Formula; Space group; Theory; Shear elastic modulus [GPa]; Modulus of elasticity in tension [GPa]
orthorhombic Au2Be; Pnnm; r2SCAN meta-GGA; 39; 106
WC-type ZrS; P-6m2; r2SCAN+rVV10; 94; 235
orthorhombic Mo2MnFeB3; Cmcm; r2SCAN meta-GGA; 181; 438
monoclinic SnSbSe3; P21/m; r2SCAN+rVV10; 12; 32
In3Se4; P-3m1; r2SCAN+rVV10; 9; 25
trigonal Ni2Mn2Cr2O9; P-3c1; r2SCAN+U; 116; 297
monoclinic NiV(PO4)2; P21/m; r2SCAN+U; 58; 137
V2Fe6Co; I4/mmm; r2SCAN meta-GGA; 101; 252
cubic CsCu3S3; Pm-3n; r2SCAN meta-GGA; 27; 71
tetragonal YCuGa6; P4/mmm; r2SCAN meta-GGA; 32; 85
monoclinic Tl2SnSiTe4; P21/c; r2SCAN+rVV10; 9; 23
tetragonal Li2HgGeTe4; I-42m; r2SCAN meta-GGA; 12; 31